Simulation summary

r2SCAN predicts that Hf2 In1 Zr3 (space group Pmc21, orthorhombic) has a unscreened plasma energy of free electrons of 2.17 eV, a least unscreened plasma energy over polarisations of 1.92 eV, a lowest plasmon of 15.76 eV, a plasmonic quality −ε1/ε2 at 633 nm of 0.04, a sunlight absorbed by an opaque piece of 40 % and a daylight through a 10 nm film of 19 %. r2SCAN+rVV10 gives As1 Ga1 La2 (space group Cmcm, orthorhombic) a unscreened plasma energy of free electrons of 2.15 eV, a least unscreened plasma energy over polarisations of 0.68 eV, a lowest plasmon of 12.70 eV, a sunlight absorbed by an opaque piece of 59 %, a daylight through a 10 nm film of 33 % and a width of hyperbolic range of 0.00 eV. r2SCAN predicts that Sr2Au6ZnSi (space group R-3m) has a unscreened plasma energy of free electrons of 4.85 eV, a least unscreened plasma energy over polarisations of 3.88 eV, a lowest plasmon of 9.71 eV, a plasmonic quality −ε1/ε2 at 633 nm of 0.61, a sunlight absorbed by an opaque piece of 36 % and a daylight through a 10 nm film of 36 %. r2SCAN predicts that Cu3 La2 Pd1 (space group Fmmm, orthorhombic) has a unscreened plasma energy of free electrons of 4.28 eV, a least unscreened plasma energy over polarisations of 3.67 eV, a lowest plasmon of 11.23 eV, a plasmonic quality −ε1/ε2 at 633 nm of 0.57, a sunlight absorbed by an opaque piece of 38 % and a daylight through a 10 nm film of 39 %. r2SCAN gives Mo1 Nb1 Ti1 Zn1 (space group P4mm, tetragonal) a unscreened plasma energy of free electrons of 4.11 eV, a least unscreened plasma energy over polarisations of 3.93 eV, a lowest plasmon of 15.56 eV, a sunlight absorbed by an opaque piece of 41 %, a daylight through a 10 nm film of 18 % and a width of hyperbolic range of 0.00 eV. r2SCAN+rVV10 predicts that Nd3 Te4 (space group I-43d, cubic) has a unscreened plasma energy of free electrons of 2.43 eV, a lowest plasmon of 15.43 eV, a sunlight absorbed by an opaque piece of 66 %, a daylight through a 10 nm film of 45 % and a mean interband ε2 from 800 to 2500 nm of 5.6. r2SCAN gives Al2 Ni5 Ti1 (space group I4/mmm, tetragonal) a unscreened plasma energy of free electrons of 3.30 eV, a least unscreened plasma energy over polarisations of 2.89 eV, a lowest plasmon of 17.38 eV, a plasmonic quality −ε1/ε2 at 633 nm of 0.12, a sunlight absorbed by an opaque piece of 39 % and a daylight through a 10 nm film of 17 %. r2SCAN predicts that Ca1 Ga1 Mg1 Zn1 (space group F-43m, cubic) has a unscreened plasma energy of free electrons of 6.20 eV, a lowest plasmon of 12.62 eV, an interband onset of 0.37 eV, a plasmonic quality −ε1/ε2 at 633 nm of 1.2, a sunlight absorbed by an opaque piece of 26 % and a daylight through a 10 nm film of 26 %. r2SCAN gives Cu1 Ge3 La1 (space group P2/m, monoclinic) a unscreened plasma energy of free electrons of 2.98 eV, a least unscreened plasma energy over polarisations of 1.97 eV, a lowest plasmon of 14.76 eV, a sunlight absorbed by an opaque piece of 41 %, a daylight through a 10 nm film of 22 % and a width of hyperbolic range of 0.00 eV. r2SCAN predicts that Ba1 O8 Sc1 V2 (space group P-3m1, trigonal) has a unscreened plasma energy of free electrons of 1.10 eV, a least unscreened plasma energy over polarisations of 0.81 eV, a lowest plasmon of 0.96 eV, a width of clear window above plasmon of 3.22 eV, a sunlight absorbed by an opaque piece of 86 % and a daylight through a 10 nm film of 95 %. r2SCAN predicts that C3 Hf4 Mo1 N2 (space group R-3m, rhombohedral) has a unscreened plasma energy of free electrons of 3.92 eV, a least unscreened plasma energy over polarisations of 1.90 eV, a lowest plasmon of 22.87 eV, a plasmonic quality −ε1/ε2 at 633 nm of 0.68, a sunlight absorbed by an opaque piece of 43 % and a daylight through a 10 nm film of 49 %. r2SCAN predicts that Mg2 Sc3 Zr1 (space group P4/mmm, tetragonal) has a unscreened plasma energy of free electrons of 3.24 eV, a least unscreened plasma energy over polarisations of 2.09 eV, a lowest plasmon of 13.07 eV, a plasmonic quality −ε1/ε2 at 633 nm of 0.35, a sunlight absorbed by an opaque piece of 40 % and a daylight through a 10 nm film of 31 %. r2SCAN+rVV10 gives rock-salt YBi (space group Fm-3m) a unscreened plasma energy of free electrons of 2.19 eV, a lowest plasmon of 14.93 eV, a sunlight absorbed by an opaque piece of 58 %, a daylight through a 10 nm film of 32 % and a mean interband ε2 from 800 to 2500 nm of 8.7. r2SCAN predicts that Zr3NiPt2Zn2Al (space group Amm2) has a unscreened plasma energy of free electrons of 3.44 eV, a least unscreened plasma energy over polarisations of 1.93 eV, a lowest plasmon of 14.66 eV, a plasmonic quality −ε1/ε2 at 633 nm of 0.04, a sunlight absorbed by an opaque piece of 42 % and a daylight through a 10 nm film of 19 %. r2SCAN gives ScHfZrRh (space group P4mm) a unscreened plasma energy of free electrons of 3.86 eV, a least unscreened plasma energy over polarisations of 3.22 eV, a lowest plasmon of 9.00 eV, a plasmonic quality −ε1/ε2 at 633 nm of 0.12, a sunlight absorbed by an opaque piece of 41 % and a daylight through a 10 nm film of 26 %. r2SCAN+rVV10 gives Ag1 Au3 Ba2 Bi4 (space group P-4m2, tetragonal) a unscreened plasma energy of free electrons of 3.87 eV, a least unscreened plasma energy over polarisations of 2.19 eV, a lowest plasmon of 10.69 eV, a sunlight absorbed by an opaque piece of 48 %, a daylight through a 10 nm film of 27 % and a width of hyperbolic range of 0.00 eV. r2SCAN+U predicts that Ba2 Ni1 O6 Ta1 (space group Fm-3m, cubic) has a unscreened plasma energy of free electrons of 2.61 eV, a lowest plasmon of 1.77 eV, a width of clear window above plasmon of 2.34 eV, a sunlight absorbed by an opaque piece of 70 %, a daylight through a 10 nm film of 94 % and a mean interband ε2 from 800 to 2500 nm of 6.0. r2SCAN gives Cu1 Ga3 Hf2 (space group R-3m, rhombohedral) a unscreened plasma energy of free electrons of 3.75 eV, a least unscreened plasma energy over polarisations of 3.43 eV, a lowest plasmon of 16.10 eV, a sunlight absorbed by an opaque piece of 46 %, a daylight through a 10 nm film of 24 % and a width of hyperbolic range of 0.00 eV. r2SCAN predicts that Rh8 Sb1 Te2 (space group Immm, orthorhombic) has a unscreened plasma energy of free electrons of 3.19 eV, a least unscreened plasma energy over polarisations of 2.89 eV, a lowest plasmon of 17.72 eV, a plasmonic quality −ε1/ε2 at 633 nm of 0.23, a sunlight absorbed by an opaque piece of 36 % and a daylight through a 10 nm film of 16 %. r2SCAN gives Cr2 Mo1 Rh5 (space group I4/mmm, tetragonal) a unscreened plasma energy of free electrons of 6.02 eV, a lowest plasmon of 9.58 eV, a plasmonic quality −ε1/ε2 at 633 nm of 0.51, a sunlight absorbed by an opaque piece of 26 %, a daylight through a 10 nm film of 12 % and a width of hyperbolic range of 0.00 eV. r2SCAN predicts that Cu1 In2 Mg1 (space group Cmcm, orthorhombic) has a unscreened plasma energy of free electrons of 6.36 eV, a least unscreened plasma energy over polarisations of 5.39 eV, a lowest plasmon of 11.94 eV, a plasmonic quality −ε1/ε2 at 633 nm of 0.50, a sunlight absorbed by an opaque piece of 26 % and a daylight through a 10 nm film of 12 %. r2SCAN gives Ni2 Pt1 Ti1 (space group Cmcm, orthorhombic) a unscreened plasma energy of free electrons of 2.22 eV, a least unscreened plasma energy over polarisations of 1.89 eV, a lowest plasmon of 12.01 eV, a sunlight absorbed by an opaque piece of 37 %, a daylight through a 10 nm film of 10 % and a width of hyperbolic range of 0.00 eV. r2SCAN predicts that Ge3 La2 Pd1 Rh4 (space group P-4m2, tetragonal) has a unscreened plasma energy of free electrons of 3.07 eV, a least unscreened plasma energy over polarisations of 2.01 eV, a lowest plasmon of 14.33 eV, a plasmonic quality −ε1/ε2 at 633 nm of 0.11, a sunlight absorbed by an opaque piece of 43 % and a daylight through a 10 nm film of 27 %. r2SCAN gives YCo3Ge2 (space group P6/mmm) a unscreened plasma energy of free electrons of 4.35 eV, a least unscreened plasma energy over polarisations of 2.45 eV, a lowest plasmon of 17.75 eV, a plasmonic quality −ε1/ε2 at 633 nm of 0.04, a sunlight absorbed by an opaque piece of 44 % and a daylight through a 10 nm film of 34 %. r2SCAN predicts that Ca12 Sn1 Zn6 (space group Im-3, cubic) has a unscreened plasma energy of free electrons of 2.25 eV, a lowest plasmon of 10.53 eV, a plasmonic quality −ε1/ε2 at 633 nm of 0.92, a sunlight absorbed by an opaque piece of 36 %, a daylight through a 10 nm film of 39 % and a mean interband ε2 from 800 to 2500 nm of 35. r2SCAN gives Cu2 Ga5 Mg5 (space group C2/m, monoclinic) a unscreened plasma energy of free electrons of 6.60 eV, a least unscreened plasma energy over polarisations of 5.89 eV, a lowest plasmon of 13.26 eV, a plasmonic quality −ε1/ε2 at 633 nm of 0.73, a sunlight absorbed by an opaque piece of 24 % and a daylight through a 10 nm film of 17 %. r2SCAN predicts that Ba1 Ru1 Zn3 (space group Pm-3m, cubic) has a unscreened plasma energy of free electrons of 3.67 eV, a lowest plasmon of 11.96 eV, a sunlight absorbed by an opaque piece of 51 %, a daylight through a 10 nm film of 50 % and a mean interband ε2 from 800 to 2500 nm of 23. r2SCAN gives Ag1 Ca6 Zn1 (space group I4/mmm, tetragonal) a unscreened plasma energy of free electrons of 4.10 eV, a lowest plasmon of 9.39 eV, a plasmonic quality −ε1/ε2 at 633 nm of 2.3, a sunlight absorbed by an opaque piece of 27 %, a daylight through a 10 nm film of 65 % and a width of hyperbolic range of 0.00 eV. r2SCAN gives Ag6 Al6 Sc1 (space group Immm, orthorhombic) a unscreened plasma energy of free electrons of 3.94 eV, a least unscreened plasma energy over polarisations of 3.53 eV, a lowest plasmon of 11.94 eV, a plasmonic quality −ε1/ε2 at 633 nm of 0.28, a sunlight absorbed by an opaque piece of 34 % and a daylight through a 10 nm film of 17 %. r2SCAN predicts that Cu7 In3 Y2 (space group P2/m, monoclinic) has a unscreened plasma energy of free electrons of 4.98 eV, a least unscreened plasma energy over polarisations of 4.46 eV, a lowest plasmon of 12.55 eV, a plasmonic quality −ε1/ε2 at 633 nm of 0.59, a sunlight absorbed by an opaque piece of 34 % and a daylight through a 10 nm film of 40 %. r2SCAN predicts that Al1 Mg6 Sn1 (space group Amm2, orthorhombic) has a unscreened plasma energy of free electrons of 6.30 eV, a least unscreened plasma energy over polarisations of 6.04 eV, a lowest plasmon of 12.17 eV, a plasmonic quality −ε1/ε2 at 633 nm of 1.7, a sunlight absorbed by an opaque piece of 15 % and a daylight through a 10 nm film of 16 %. r2SCAN gives Sc6Rh2Al (space group Immm) a unscreened plasma energy of free electrons of 1.54 eV, a least unscreened plasma energy over polarisations of 1.31 eV, a lowest plasmon of 12.58 eV, a plasmonic quality −ε1/ε2 at 633 nm of 0.17, a sunlight absorbed by an opaque piece of 42 % and a daylight through a 10 nm film of 27 %.